wurtzite AlN in P63mc, No. 186, Hf–Ti defect pair (Hf_Al–Ti_Al), charge +1, spin 1/2, about Cs symmetry, nucleus: Al with 4 N at 1.88 to 1.93 Å, 2.99 Å from the atom with the most spin by r²SCAN on HSE06 geometries (remark: the isotropic part lacks core polarization) → ²⁷Al isotropic hyperfine coupling constant 25.6 MHz, axial part b of the aluminum-27 hyperfine interaction (A∥ = A_iso + 2b) 1.12 MHz